DFT results

Q: What does MACE-MPA-0 (machine-learned potential) give for Pb₂TiSnO₆ (#123)?
A: The lowest optical phonon frequency at Γ (imaginary shown as negative) is -235.5 cm^-1.

Task: estimate the SevenNet-0+D3(BJ) (machine-learned potential) result for Cd₂Zr₂P₃Cl₃ (#12).
Answer: lowest optical phonon frequency at Γ (imaginary shown as negative) 31.11 cm^-1

Task: estimate the PBE+D3(BJ) result for WMoS4 (P-6m2) (+1.5% biaxial strain in the (0001) plane).
Answer: lowest optical phonon frequency at Γ (imaginary shown as negative) 32.96 cm^-1 and average ε_∞ 12.38

Q: What does DFT-PBEsol give for Zn4Te3S (P-43m) (-0.8% biaxial strain in the (001) plane)?
A: The lowest optical phonon frequency at Γ (imaginary shown as negative) is 51.21 cm^-1.

Q: What does DFT-PBEsol give for delafossite AgInO2 (R-3m)?
A: The lowest optical phonon frequency at Γ (imaginary shown as negative) is 83.71 cm^-1.

Task: estimate the PBE+D3(BJ) result for SnO (#31) (under +5.4% shear between [001] and [100]).
Answer: lowest optical phonon frequency at Γ (imaginary shown as negative) 95.65 cm^-1 and average ε_∞ 7.498

Task: estimate the DFT-PBEsol result for 4H-SiC (under biaxial strain of -0.8% in the (0001) plane).
Answer: lowest optical phonon frequency at Γ (imaginary shown as negative) 188.4 cm^-1 and average ε_∞ 7.180
Experiment gives unstrained SiC (4H, P63mc) an electronic permittivity of 6.78 (along c).

Q: What does DFT-PBEsol give for MgCdNF (#156)?
A: The lowest optical phonon frequency at Γ (imaginary shown as negative) is 66.84 cm^-1.